Computed values

FeIr9Cu2 in P4/mmm
functional: DFT (PBEsol)
N(E) within ~0.4 eV of EF: 1.319 states/eV per atom
spin polarisation in the vicinity of the Fermi level: 8.59 %

Pd3Fe7 in C2/m, no spin
functional: r2SCAN+rVV10
N(E) within ~0.4 eV of EF: 1.744 states/eV per atom

CoIrSb2O8 in P-1, -0.75% biaxial strain in the (010) plane
functional: DFT (PBEsol)
N(E) within ~0.4 eV of EF: 0.486 states/eV per atom
strain energy: 0.910 meV per atom
average in-plane normal stress (+ tensile, − compressive): -1.506 GPa

CrAu5 in C2/m
functional: DFT (PBEsol)
N(E) within ~0.4 eV of EF: 0.436 states/eV per atom
maximum site-projected spin moment: 3.527 μB

Ti10SeS7 in P1, on the lattice of Pt10SeS7
functional: DFT (PBEsol)
N(E) within ~0.4 eV of EF: 0.931 states/eV per atom

Sn6Se5S in P-62m
functional: DFT (r2SCAN)
N(E) within ~0.4 eV of EF: 0.162 states/eV per atom

V2TiReS8 in Pmm2, Pmm2 order with 0% unlike pairs
functional: HSE06+D3(BJ)
N(E) within ~0.4 eV of EF: 0.105 states/eV per atom
spin polarisation in the vicinity of the Fermi level: 7.68 %
maximum site-projected spin moment: 1.100 μB

Ta2SnS6 in P1, Cm order
functional: r2SCAN+D3(BJ)
remark: doubtful
N(E) within ~0.4 eV of EF: 0.270 states/eV per atom
ΔE relative to the C2/m configuration: -0.030 meV per atom

Ti6NbAl5 in Cmmm, +2.4% biaxial strain in the (010) plane
functional: r2SCAN+SOC
N(E) within ~0.4 eV of EF: 0.816 states/eV per atom

K2Pd2CoS4 in Fmmm, no spin
functional: WC
N(E) within ~0.4 eV of EF: 0.582 states/eV per atom

SrCuTeO6 in P-31m
functional: rSCAN
N(E) within ~0.4 eV of EF: 0.290 states/eV per atom
spin polarisation in the vicinity of the Fermi level: 49.79 %
maximum site-projected spin moment: 0.206 μB

Mg3WPt12 in P4/mmm
functional: DFT (r2SCAN)
N(E) within ~0.4 eV of EF: 0.642 states/eV per atom

FeCo3Ni12 in P4/mmm
functional: DFT (PBEsol)
N(E) within ~0.4 eV of EF: 1.279 states/eV per atom
spin polarisation in the vicinity of the Fermi level: -70.47 %
maximum site-projected spin moment: 2.785 μB

WTiSn2Se8 in C2/m, +0.5% biaxial strain in the (001) plane
functional: DFT (PBEsol)
remark: doubtful: the average over energy may be far from the value at the Fermi level itself, and can even change the other way
N(E) within ~0.4 eV of EF: 0.468 states/eV per atom

Sn5S7 in P-3m1, -0.8% biaxial strain in the (0001) plane
functional: rev-vdW-DF2
N(E) within ~0.4 eV of EF: 0.422 states/eV per atom
average in-plane normal stress (+ tensile, − compressive): -0.711 GPa

SnTe2 in Pa-3, -1.5% biaxial strain in the (111) plane
functional: r2SCAN+SOC
remark: doubtful
N(E) within ~0.4 eV of EF: 0.468 states/eV per atom